Computed values

compound	symmetry	method	remark	E_f [eV/atom]
TaV2N	C2/m	TM	doubtful: it includes the strain energy of another functional's geometry	-0.8